Calculated properties

Calculations on the recoil ejection of Hf from the surface of clean amorphous HfO2 after replacing O with 2 F at 0.8 nm⁻² (out-of-plane outward kick to Hf, recoil energy 19.77 eV, surface bonds 5 Hf-O and 1 Hf-F, 1.08 Å below the highest atom, 1.19 nm² cell, T 0 K, one MD run) with r²SCAN molecular dynamics (remark: a learned potential made the glass) yield a potential energy change ΔV at 109.08 fs along the trajectory of 11.22 eV, a potential energy change ΔV at 139.98 fs along the trajectory of 13.18 eV, a potential energy change ΔV at 170.22 fs along the trajectory of 13.25 eV, a potential energy change ΔV at 207.82 fs along the trajectory of 14.48 eV and a potential energy change ΔV at 246.99 fs along the trajectory of 14.90 eV.